Computed values

We ran r2SCAN+rVV10 on wurtzite Al0.75Sc0.25N with Zr on 18.8% of the cation sites and compensating vacancies on 6.25% of the cation sites (stress-free, one quasi-random Al24Sc12Zr9N48 cell, single domain) (remark: not checked against measurements) and found that its C11 is 266 GPa, its C12 is 164 GPa, its C13 is 131 GPa, its C33 is 171 GPa and its C44 is 115 GPa.
We ran r2SCAN + Boltzmann transport on LiC6 (P6/mmm) (remark: this method missed its lab check) and found that its phonon-limited electron mean free path at 295 K along the a axis, calculated as ρλ divided by the phonon-limited resistivity is 41.7 nm, its phonon-limited electron mean free path at 295 K along the c axis, calculated as ρλ divided by the phonon-limited resistivity is 23.1 nm, its λe along a (current-weighted, T = 295 K) is 45.2 nm and its c-axis electron mean free path at 295 K (current-weighted average) is 33.7 nm.
When the gas-phase reaction SiF3N(CH3)2 → CH3NCH2 + SiHF3 is calculated with RPBE//PBE0-D3(BJ) (remark: the same calculation in ωB97M-V missed its lab check on main-group barriers), the transition-state enthalpy relative to reactants at 298 K, one step is 294.6 kJ mol⁻¹.
When Ar trapped at a vacancy of Al in RuAl (Pm-3m) (Ar next to 7 Al and 7 Ru, one Ru atom moved from its own site to a site of Al, including the vacancy's formation, Ar taken from Ar gas, removed Al referred to the pure element) is calculated with r2SCAN meta-GGA (remark: not checked against measurements), the dissolution energy neglecting zero-point vibrations is 9.71 eV and the zero-point-corrected energy of solution ΔE_sol is 9.74 eV.
When a Zn atom (bonded to 4 O at 1.94 to 1.99 Å) in non-crystalline InGaZnO4 (defect-free quenched configuration #6) is calculated with LAK on r2SCAN geometries (remark: such values missed their lab check; a learned potential made the glass), the ⁶⁷Zn NMR quadrupolar coupling parameter C_Q is -14.2 MHz.
When a pair of neutral Ar and Y atoms in vacuum (lowest electronic state found, relative to the separated-atom limit) is calculated with scalar-relativistic PBE0 (remark: not checked against measurements), the interatomic potential at 0.25 Å is 7688.4 eV, the interatomic potential at 0.3 Å is 5040.9 eV, the interatomic potential at 0.35 Å is 3509.5 eV, the interatomic potential at 0.4 Å is 2509.7 eV, the interatomic potential at 0.45 Å is 1783.9 eV and the interatomic potential at 0.5 Å is 1301.7 eV.
When interstitial C in beta-Si3N4 (P63/m) (charge +3, Cs symmetry, local vibrational mode: the 3rd highest of 3, in a phonon gap) is calculated with HSE06 at r2SCAN's lattice (remark: its lab check passed, but had no case like this; may lie within the host's longitudinal optical band), the ω_harm is 772 1/cm.
When the aqueous cleavage of the Si-N bond of Si(NH2)(OH)2-NHSiH3 (a cluster model of silicon nitride) by HF2⁻ (3 further explicit waters, etchant at 1 mol/L, associative path) is calculated with r2SCAN-D4/SMD//B3LYP-D4 (remark: this method missed its lab check), the ΔG of the reactant complex vs. separated reactants (25 °C) is -5.9 kJ mol⁻¹, the Gibbs free energy of the first transition state (Si-F bond formation) relative to the separated reactants at 25 °C is 20.0 kJ mol⁻¹, the ΔG of the first intermediate (adduct) vs. separated reactants at 25 °C is -39.0 kJ mol⁻¹, the free energy of intermediate 2 (an adduct) with respect to the isolated reactants at 25 °C is 9.4 kJ mol⁻¹, the G_rel of the 3rd intermediate (adduct, T = 25 °C, zero at isolated reactants) is -3.6 kJ mol⁻¹ and the ΔG(TS4) vs. separated reactants (Si–N cleavage, 25 °C) is 3.8 kJ mol⁻¹.